First-principles data

HSEsol gives TiPtNiZn in I-4m2 (remark: doubtful: the average over energy may be far from the value at the Fermi level itself, and can even change the other way) a mean density of states in a window of roughly ±0.4 eV centred on E_F of 0.240 states/eV per atom.
GGA-PBEsol predicts that a neutral Cu-on-Co antisite in Ag3CuCo2Sn2 in R-3m, no. 166 (supercell size: 32 atoms) has a mean density of states in a window of roughly ±0.4 eV centred on E_F of 0.602 states/eV per atom and a degree of spin polarisation around E_F of -3.84 %.
LDA predicts that a neutral Cu-site vacancy in Y5Co2Cu in Fmmm, no. 69 (supercell size: 32 atoms) has a mean density of states in a window of roughly ±0.4 eV centred on E_F of 1.184 states/eV per atom.
GGA-PBEsol predicts that Ni replacing Al in Cu2Sb-type MnAlGe in P4/nmm, no. 129 (1 of 8 replaced) has a mean density of states in a window of roughly ±0.4 eV centred on E_F of 0.486 states/eV per atom, a degree of spin polarisation around E_F of -15.70 %, a total spin moment m_s of the cell of 14.65 Bohr magnetons and a max. atomic spin moment m_s of 1.966 Bohr magnetons.
HSE predicts that LiYbW2O8 in P2/c, no. 13 has a mean density of states in a window of roughly ±0.4 eV centred on E_F of 0.228 states/eV per atom.
TPSS gives WMo11 in Immm, no. 71 a mean density of states in a window of roughly ±0.4 eV centred on E_F of 0.637 states/eV per atom.
r²SCAN predicts that Mg7Sb in Fm-3m, no. 225 has a mean density of states in a window of roughly ±0.4 eV centred on E_F of 0.366 states/eV per atom.
SCAN+rVV10 gives Ta3NbV2C6 in P4mm, no. 99 a mean density of states in a window of roughly ±0.4 eV centred on E_F of 0.435 states/eV per atom.